First-principles data

| Formula | Symmetry | System | Functional | Remark | Highest spin magnetic moment among all atomic sites [μB] | experiment |
|---|---|---|---|---|---|---|
| Mg5NiO6 | C2/m, #12 | - | WC | - | 1.522 | - |
| ZnMn2SnO6 | R3, #146 | - | LDA | - | 4.412 | - |
| MgNiP2O7 | C2 | - | LDA+U | - | 1.777 | - |
| Mn2TiSe4 | Cm | (010) surface, 3.5 Å film | HSE06 | - | 4.564 | - |
| U3ReO12 | Im-3m, #229 | - | GAM | - | 0.412 | - |
| Li3SbNi2O6 | C2/m, #12 | (010)-oriented surface, slab thickness = 13.4 Å | r2SCAN+rVV10 | - | 1.664 | - |
| InMnF3 | Ama2, #40 | (010)-oriented surface, slab thickness = 13.5 Å | optB88-vdW | not the ground state | 4.603 | - |
| cubic BaFeO3 | Pm-3m, #221 | Cd atom occupying a Fe lattice site (CdFe), 1 out of 7 | HSE06 | doubtful: the result may have an error that comes from the set-up or the analysis | 3.287 | - |
| Sn2ZrF8 | C2/m, #12 | Bi atom occupying a Sn lattice site (BiSn), 1 out of 6 | DD-RSH-CAM | doubtful: differences from other cells or methods may come from unequal k-meshes, smearings or other settings | 0.534 | - |
| CoTeMoO6 | P2_12_12, #18 | ultrathin sheet, 1 ML | LDA+U | not the ground state | 2.630 | - |
| InGa5AlSb7 | Cm, #8 | neutral Ga vacancy defect (VGa) (site 5 of 5), simulation box of 42 atoms | r2SCAN | - | 0.129 | - |
| Fe2ZrO5 | Cmcm, #63 | - | OFR2 | - | 3.928 | - |
| ordered Ba0.25Sr0.75S | Cmmm, #65 | neutral S vacancy defect (VS) (next to 2 Ba and 4 Sr), simulation box of 48 atoms | HSE06 | - | 0.000 | - |
| LiLa2ReO6 | P21/c | (010) surface, 8.5 Å film | r2SCAN | doubtful: differences from other cells or methods may come from unequal k-meshes, smearings or other settings | 1.049 | - |
| PrSF | P4/nmm, #129 | (100)-oriented surface, slab thickness = 3.9 Å | GAM | - | 2.064 | - |
| HfCrRuAl | F-43m | - | GAM | - | 3.026 | - |
| MnSeO4 | Cmcm, #63 | - | BLYP+U | - | 4.637 | ordered moment = 4.76 μB (α, NiSO4 type, for Mn, 5 K, neutron diffraction) |
| Li2NiO2 | - | slab cut parallel to the (0001) plane, thickness t ≈ 10 Å | HSE06 | - | 1.679 | - |
| SrCrMn2F8 | Cmmm, #65 | (100)-oriented surface, slab thickness = 10.5 Å | HSE06 | not the ground state | 4.479 | - |
| Tl2MnSiSe4 | I-42m | - | HSE06 | not the ground state | 4.565 | - |
| LiCaN | P42/mmc | neutral Ca vacancy, 24-atom cell | PBEsol | - | 0.313 | - |
| Rb2VCl4Br2 | I4/mmm | (100) surface, 10.6 Å film | r2SCAN | - | 1.011 | - |
| Cs2InCrBr6 | Fm-3m, #225 | neutral O interstitial (O(i)), simulation box of 30 atoms | r2SCAN | not the ground state; doubtful: two programs disagree under PBEsol | 3.648 | - |
| RuCo2Ni | P-6m2 | (11-20) surface, 3.8 Å film | HSE06 | doubtful: the run may have ended in a false, metastable or unconverged electronic or spin state | 2.349 | - |